Calculated properties

formula & symmetry & case & method & oxygen vacancy energy E$_{vac}$ with the random-phase approximation (RPA) correction [eV] \\
\hline
GaAlO$_{3}$ & R3c, No. 161 & neutral O vacancy & r2SCAN with the RPA's correction & 6.02 \\
Zr$_{3}$TeO$_{8}$ & P$\bar{1}$, No. 2 & neutral O vacancy & r2SCAN with the RPA's correction & 3.76 \\
BiSc(BO3)2 & R-3 & neutral O vacancy & r2SCAN with the RPA's correction & 6.13 \\
GeAs$_{2}$O$_{7}$ & P2$_{1}$, No. 4 & neutral O vacancy & r2SCAN with the RPA's correction & 2.26 \\